Calculated properties

## tetragonal Ag₂Al₈Ni₃Rh₃ (P4/mmm, #123)
PET-OMat-S (machine-learned potential) results
lowest optical phonon at the zone centre (negative if imaginary): 82.37 cm⁻¹

## cubic CdO₆ReSr₂ (Fm-3m, #225)
SevenNet-l3i5 (machine-learned potential) results
lowest optical phonon at the zone centre (negative if imaginary): -173.8 cm⁻¹

## cubic CdGaIrNi (F-43m, #216)
PET-OMat-S (machine-learned potential) results
lowest optical phonon at the zone centre (negative if imaginary): 112.6 cm⁻¹

## monoclinic Nb₄Ti (C2/m, #12)
DFT-HSE06 results
lowest optical phonon at the zone centre (negative if imaginary): 71.21 cm⁻¹

## monoclinic LaLi₂SSbTe₃ (Pm, #6)
PET-OMat-S+D3(BJ) (machine-learned potential) results
lowest optical phonon at the zone centre (negative if imaginary): 42.88 cm⁻¹

## CsSrH3 (Pm-3m), +2% uniaxial strain along [001], other dimensions held
DFT-r2SCAN results
lowest optical phonon at the zone centre (negative if imaginary): 64.37 cm⁻¹

## Pb2HfZrO6 (Fm-3m)
SevenNet-l3i5 (machine-learned potential) results
lowest optical phonon at the zone centre (negative if imaginary): -166.2 cm⁻¹

## orthorhombic AgAuCuSn (Pmmm, #47)
SG4 results
lowest optical phonon at the zone centre (negative if imaginary): 57.95 cm⁻¹

## orthorhombic Fe₅Ni₆Pt (Immm, #71)
EAM (force field) results
lowest optical phonon at the zone centre (negative if imaginary): 79.02 cm⁻¹

## hexagonal CoHf₃Sb₂Sc₃ (P-62m, #189)
PET-OMat-S (machine-learned potential) results
lowest optical phonon at the zone centre (negative if imaginary): 84.10 cm⁻¹

## rhombohedral ordered MgSe₀.₈Te₀.₂ (R3m, #160)
PET-MAD-S 1.6 (machine-learned potential) results
lowest optical phonon at the zone centre (negative if imaginary): 32.73 cm⁻¹

## rhombohedral Co₃Fe₂Ni₂ (R3m, #160)
MEAM (force field) results
lowest optical phonon at the zone centre (negative if imaginary): 63.62 cm⁻¹

## CoRhAs2 (Pmc21)
DFT-PBEsol results
lowest optical phonon at the zone centre (negative if imaginary): 111.1 cm⁻¹

## NiCo2Al3 (I4/mmm)
PET-OMat-S (machine-learned potential) results
lowest optical phonon at the zone centre (negative if imaginary): 151.4 cm⁻¹

## tetragonal Ga₄InIrNd (P4/mmm, #123)
SevenNet-l3i5 (machine-learned potential) results
lowest optical phonon at the zone centre (negative if imaginary): 49.85 cm⁻¹

## orthorhombic GaGd₂GeNi₈ (Immm, #71)
PET-OMat-S (machine-learned potential) results
lowest optical phonon at the zone centre (negative if imaginary): 60.94 cm⁻¹